- N on O's site in amorphous InGaZnO4 (cooled at 3 K/ps), at an O site originally bonded to Zn at 1.99 Å, In at 2.03 Å, In at 2.05 Å: HISS (remark: a learned potential made the glass; not checked against measurements, and a related check on crystals missed; one site in one model) transition level ε(+1/-1) measured down from the CBM 1.31 eV, transition level ε(+1/-1) measured from the VBM 2.35 eV